DFT results

amorphous SiO2 with 4.1 OH per nm², reaction O-H* + O-Nb(OEt)4* → (O)2Nb(OEt)3* + EtOH (later ligand exchange; following O-H* + Nb(OEt)5 → O-Nb(OEt)4* + EtOH; the grafted Nb is bonded to one O and one OH of the surface), 1.45 nm² cell by r²SCAN+rVV10 (remark: this method missed its lab check on barriers; one patch of a glass that a learned potential made) → Ea 0.34 eV, E(TS) − E(adsorbed products) 0.92 eV, overall Ea (max. rise from any state to a later state, incl. desorption) 1.42 eV